DFT results

- MgZr$_2$In (P4/mmm), gallium atom occupying an indium lattice site, 1 out of 8: HSE06 average DOS within approximately ±0.4 eV of the Fermi level 0.663 states/eV per atom
- anti-Th3P4-type Yb$_4$As$_3$, strontium atom occupying an ytterbium lattice site, 1 out of 16: PBEsol average DOS within approximately ±0.4 eV of the Fermi level 0.615 states/eV per atom
- Zr$_2$Zn$_3$ (P4/mbm), neutral zirconium interstitial, 30-atom supercell: r2SCAN average DOS within approximately ±0.4 eV of the Fermi level 0.610 states/eV per atom
- IrCuAl$_2$ (Fm$\bar{3}$m): SG4 average DOS within approximately ±0.4 eV of the Fermi level 0.376 states/eV per atom
- ScHfZr$_6$ (Amm2), neutral scandium-site vacancy, 32-atom supercell: HSE06 average DOS within approximately ±0.4 eV of the Fermi level 0.673 states/eV per atom
- TaB2 (P-3m1), Ga substituting for Ta, 1 in 18: MS0 average DOS within approximately ±0.4 eV of the Fermi level 0.312 states/eV per atom
- Sn$_5$Si$_2$Ge$_7$ (R3m), neutral germanium-site vacancy (site 4 of 7), 42-atom supercell: HISS average DOS within approximately ±0.4 eV of the Fermi level 0.144 states/eV per atom
- LaPd$_3$RhHg (R3m): r2SCAN average DOS within approximately ±0.4 eV of the Fermi level 0.687 states/eV per atom, ΔH$_{mix}$ relative to LaPd$_4$Hg (F$\bar{4}$3m) and LaRh$_4$Hg (F$\bar{4}$3m) 27.84 meV per atom
- ScAgCuIn (F-43m): PBEsol average DOS within approximately ±0.4 eV of the Fermi level 0.386 states/eV per atom
- Ir$_4$Cu$_3$O$_{12}$ (Im$\bar{3}$), iron atom occupying an iridium lattice site, 1 out of 8: PBEsol average DOS within approximately ±0.4 eV of the Fermi level 0.669 states/eV per atom, spin polarization ratio near the Fermi energy 6.71 %, M$_{tot}$ per cell 6.85 Bohr magnetons, highest spin magnetic moment among all atomic sites 2.929 Bohr magnetons
- Na$_9$Li$_6$Mg (Pm$\bar{3}$m), dopants far apart: HSE06 average DOS within approximately ±0.4 eV of the Fermi level 0.433 states/eV per atom
- Nb$_3$Co$_8$Pt (P3m1), molybdenum atom occupying a niobium lattice site (next to 12 Co, 1 Nb and 3 Pt), 1 out of 9: PBEsol (remark: not the ground state) average DOS within approximately ±0.4 eV of the Fermi level 1.315 states/eV per atom, spin polarization ratio near the Fermi energy -6.96 %, M$_{tot}$ per cell 5.678 Bohr magnetons, highest spin magnetic moment among all atomic sites 0.722 Bohr magnetons